ZnBe4Te5 (I-4m2, tetragonal) was studied in HSE06 (remark: doubtful: it includes the strain energy of another functional's geometry), where its heat of formation equals -0.50 eV/atom.
TiAlMo5 (Fmm2) (at 3 GPa) was studied in r2SCAN, where its lattice parameter a equals 3.166 Å, its length of lattice vector b equals 4.445 Å, its lattice constant c equals 30.59 Å, its D_calc equals 8.557 g/cm³, its average nearest-neighbour interatomic distance equals 2.687 Å and its shortest Mo–neighbor distance in the first coordination shell equals 2.651 Å.
Al2Cd2Y (I4/mmm, tetragonal) was studied in LDA, where its average volume per atom equals 20.6 Å³/atom.
molybdenum mononitride (P63/mmc, hexagonal) (uniaxially strained by +1.6% along [1-100]) was studied in r2SCAN, where its DOS within ~0.2 eV of E_F equals 0.365 states/eV per atom, its E(ε) − E(0) equals 4.160 meV/atom and its uniaxial stress (tension positive) equals 8.217 GPa.
Within OFR2, VMo3Se4Te4 (Pm, monoclinic) (under uniaxial strain of -4.5% in the [010] direction, other dimensions fixed) is found to have a DOS within ~0.4 eV of E_F of 0.396 states/eV per atom.
AuCdF5 (P-1, triclinic) (-0.75% (001) biaxial strain) was studied in HSE06, where its average volume per atom equals 17.4 Å³/atom.
C8H4N2Se2 (P21/c, monoclinic) (1 GPa) was studied in rVV10, where its calculated E_gap equals 2.52 eV.
Within r²SCAN+D3(BJ), AlRbS2 (Immm, orthorhombic) (remark: doubtful: it includes the strain energy of another functional's geometry) is found to have a heat of formation of -1.54 eV/atom.
Within PET-OMat-S (machine-learned potential), Li4Co7O16 (P21) is found to have a shear modulus (VRH average) of 50.65 GPa, a Young's modulus (Voigt–Reuss–Hill average) of 130.6 GPa, a Poisson's ratio (Voigt–Reuss–Hill average) of 0.290, a polycrystalline P-wave velocity of 6.245 km s⁻¹, a transverse acoustic velocity v_T in polycrystalline form of 3.398 km s⁻¹ and a θ_D from elastic constants of 528.1 K.
Within HSE06, SnMnLi2Se4 (I-4, tetragonal) is found to have a calculated E_gap of 2.58 eV. In the lab, SnMnLi2Se4 (orthorhombic) shows a band gap of 2.03 eV.
Mo2PtSi2 (C2/m, monoclinic) was studied in r2SCAN, where its DOS within ~0.2 eV of E_F equals 0.744 states/eV per atom.
Within LDA, AuRuTi4 (P4/mmm, tetragonal) (uniaxially strained by +3.6% along [001]) is found to have a DOS within ~0.2 eV of E_F of 0.587 states/eV per atom and a uniaxial stress (tension positive) of 4.221 GPa.